Simulation summary

| Compound | Case | Method | Remark | Bond distance R(F–C) [angstrom] | Bond length between adsorbate F and surface Y [angstrom] | Height above the topmost non-hydrogen atom of the adsorbate-free surface [angstrom] |
|---|---|---|---|---|---|---|
| fluorinated bixbyite Y₂O₃(111) slab with 3.1 bridge-site F atoms per nm² of surface | F atom (in C5HF6O2; bonded to C, and to Y of the surface) of reacted hexafluoroacetylacetone (enol) (split into C5HF6O2 (on Y) and H (on O)), θ = 0.52 nm⁻² | r2SCAN+rVV10 | other products may be lower | 1.38 | 2.61 | 1.1 |